Ca2HgGa (Fm-3m) was studied in anisotropic Eliashberg theory in PBEsol, where its superconducting critical temperature Tc (anisotropic Migdal–Eliashberg) equals 0.4 K.